{"compound": "orthorhombic HfCo6Ga6", "space_group": "Immm, No. 71", "method": "DFT (r2SCAN)", "mean atomic volume [Å³/atom]": 13}
{"compound": "monoclinic Ba6Y3Cu6Co3O22", "space_group": "P2/m, No. 10", "method": "r²SCAN+U", "mean atomic volume [Å³/atom]": 13}
{"compound": "hexagonal Nb2VB6", "space_group": "P6/mmm, No. 191", "method": "DFT (r2SCAN)", "mean atomic volume [Å³/atom]": 9}
{"compound": "orthorhombic C12H12ErNaO12", "space_group": "C2221, No. 20", "method": "r²SCAN+rVV10", "mean atomic volume [Å³/atom]": 10}
{"compound": "tetragonal LaAgTa2O7", "space_group": "I-4m2, No. 119", "method": "DFT (r2SCAN)", "mean atomic volume [Å³/atom]": 15}
{"compound": "orthorhombic Ba2HoCu3O7", "method": "DFT (r2SCAN)", "mean atomic volume [Å³/atom]": 13}
{"compound": "Rb3Nd2SmTe6", "space_group": "C2/m", "method": "r²SCAN+rVV10", "mean atomic volume [Å³/atom]": 39}
{"compound": "C8H8Cl2CuN4O8", "space_group": "C2/c", "method": "r²SCAN+rVV10", "mean atomic volume [Å³/atom]": 10}